* CaGeTe2 (Pm): r2SCAN+rVV10 hole effective mass at 2 degrees from the direction perpendicular to the bc plane 0.29 m_0, hole effective mass along the b axis 0.43 m_0, valence-band hole effective mass at an angle of 2° to c 5.8 m_0
* tetragonal rubidium hexabromotellurate(IV): r2SCAN+rVV10 Rb 4p PDOS per atom integrated over occupied states 6.0, normalized first moment of the occupied Rb 4p projected density of states about the VBM -9.77 eV, Te 5s PDOS per atom integrated over occupied states 2.0, normalized first moment of the occupied Te 5s projected density of states about the VBM -10.87 eV, Te 5p PDOS per atom integrated over occupied states 2.9, Br 4p PDOS per atom integrated over occupied states 5.4
* Ru2AlSi (P4/mmm): DFT (r2SCAN) Ru 4d PDOS at E_F (states/eV/Ru atom) 0.67, Al 3p PDOS at E_F (states/eV/Al atom) 0.098, Si 3p PDOS at E_F (states/eV/Si atom) 0.096
* BiMn4Sb3 (Pmm2): DFT (r2SCAN) C11 97.9 GPa, C12 31.5 GPa, C13 47.0 GPa, C22 64.9 GPa, C23 31.9 GPa, C33 98.3 GPa
* VLi4Br6F (Cm): r2SCAN+U+rVV10 shifted to the HSE06 gap optical absorption edge at 1 μm⁻¹ (direct transitions only) 2.87 eV, theoretical absorption onset relative to the band gap 0.04 eV, optical absorption edge at 10 μm⁻¹ (direct transitions only) 4.62 eV, direct-transition absorption coefficient α(589 nm) 0.00 per μm, maximum theoretical PV efficiency for a 0.5-micrometer-thick absorber (direct absorption only) 4.5 %
* ZrCuKCl6 (P-31c): r2SCAN+rVV10 mean K Bader volume 21.6 Å3, mean Cu Bader volume 12.1 Å3, mean Zr Bader volume 11.8 Å3, mean Cl Bader volume 32.0 Å3
* Ga3PtSr2 (Pmm2): DFT (r2SCAN) unscreened plasma frequency 4.27 eV, Fermi-surface rms average of v_F 5.77 ×10⁵ m/s, interconnect figure of merit ρλ 17.0 ×10⁻¹⁶ Ω m², smallest principal plasma frequency 3.75 eV, plasma frequency along the direction where it is highest 4.69 eV, ρλ product along the best axis 16.8 ×10⁻¹⁶ Ω m²
* AuCs2F4 (P4/mmm): DFT (r2SCAN) electron density-of-states effective mass 19 m_0, CB effective density of states at 300 K 2.1e+21 cm^-3, energy of the next same-spin conduction band above the lowest conduction band 1.42 eV, hole DOS effective mass 30 m_0, 300 K effective density of valence-band states N_V 4.1e+21 cm^-3, E(VB) − E(VB−1) in the spin channel of the valence-band maximum 1.63 eV